Computed values

Task: estimate the M08-HX result for In3Al2AsSb4 (R3m).
Answer: calculated smallest direct gap 2.570 eV

Task: estimate the GGA-PBEsol result for ordered ZnSe0.5Te0.5 (P-4m2).
Answer: energy relative to the P3m1 phase -9.79 meV atom⁻¹

Q: What does GGA-PBEsol give for GaB2Sb3 (P3m1)?
A: The elastic Debye temperature θD is 327.5 K.

Task: estimate the PBE0 result for InAl3As4 (I-42m).
Answer: calculated band-gap energy 2.77 eV

Q: What does GGA-PBEsol give for KNaLi2Be4P4 (C2/m)?
A: The direction-averaged optical dielectric constant is 8.344 and the long-wavelength refractive index n∞ averaged over polarisation directions is 2.889.

Q: What does HSE give for Cs2Zn2AsP (C2/m)?
A: The atomic volume is 30.0 Å³ per atom.

Task: estimate the MS2 result for Cr3Si-type Nb3Si (biaxially strained by +3% in the (001) plane).
Answer: DOS near EF (about ±0.2 eV) 1.234 states/eV per atom

Q: What does r²SCAN give for BaSrLa4Mg2O10 (I422)?
A: The formation energy is -3.29 eV atom⁻¹.

Q: What does r2SCAN+SOC give for Sr3YAl8 (P3m1)?
A: The DOS near EF (about ±0.4 eV) is 0.507 states/eV per atom.

Q: What does r²SCAN give for Cs2KZrOBr5 (I4mm)?
A: The atomic volume is 35.4 Å³ per atom.

Task: estimate the r²SCAN result for LaFe2Si (C2/m).
Answer: length of lattice vector a 7.103 Å, length of lattice vector b 4.101 Å, c 5.680 Å, crystallographic density Dx 6.153 g/cm³, mean NN distance 2.508 Å and average bond length from Si to its 6 closest atoms 2.386 Å

Q: What does r2SCAN+D4 give for layered antiperovskite Li7O2Br3 (I4/mmm)?
A: The static dielectric constant ε0 is 11.8.